Calculated properties

r2SCAN+rVV10 run on CuPd(110) on AlF3(01−12) (rhombohedral trifluoride structure) (remark: this method failed a lab check: a work of adhesion's change between two substrates) finished: work of separation = 0.39 J/m², work of adhesion (at most twice the metal's surface energy) = 0.39 J/m², contact angle = 143 degrees
r2SCAN+rVV10 run on R-3m Sr3V2O8(01-12) on Fm-3m MgS(100) finished: work of separation = 0.84 J/m², shortest distance across = 2.06 Å, interface dipole = -1.51 eV
r2SCAN+rVV10 run on orthorhombic Pd2B(110)/tetragonal barium triselenide (100) interface (remark: this method failed a lab check: work of separation) finished: work of separation = 1.52 J/m²
r2SCAN+rVV10 run on tetragonal molybdenum disilicide (001)/cubic Pd3Sn(100) interface finished: work of separation = 4.31 J/m², shortest distance across = 2.25 Å, contact potential = -0.37 eV
r2SCAN+rVV10 run on Mo(110) on La-ended La2SiO5(010) (X1 oxyorthosilicate structure) (remark: this method failed a lab check: a work of adhesion's change between two substrates) finished: work of separation = 1.35 J/m², work of adhesion (at most twice the metal's surface energy) = 1.35 J/m², contact angle = 127 degrees
r2SCAN+rVV10 run on tetragonal strontium peroxide (001)/rhombohedral barium hexafluoronickelate(IV) (10-10) interface finished: work of separation = 0.71 J/m², shortest distance across = 2.42 Å, interface dipole = -2.16 eV
r2SCAN+rVV10 run on cubic strontium selenide (100)/trigonal Mg3Nb6O11(01-12) interface finished: work of separation = 0.97 J/m², shortest distance across = 2.25 Å, interface dipole = -1.07 eV
r2SCAN+rVV10 run on R-3m PdCoO2(01-12) on P21/c NdPO4(010) (remark: this method failed a lab check: work of separation) finished: work of separation = 1.00 J/m²
r2SCAN+rVV10 run on tetragonal Pd4Se(100)/tetragonal copper aluminum disulfide (101) interface (remark: this method failed a lab check: work of separation) finished: work of separation = 1.84 J/m²
r2SCAN+rVV10 run on hexagonal niobium nitride (10-10)/tetragonal germanium dioxide (100) interface (remark: this method failed a lab check: work of separation) finished: work of separation = 1.15 J/m²
r2SCAN+rVV10 run on cubic iridium(110)/cubic gallium phosphide (110) interface (remark: this method failed a lab check: work of separation) finished: work of separation = 3.79 J/m²
r2SCAN+rVV10 run on I41/amd CaCrO4(101) on F-43m InP(100) finished: work of separation = 0.73 J/m², shortest distance across = 2.23 Å, interface dipole = -1.24 eV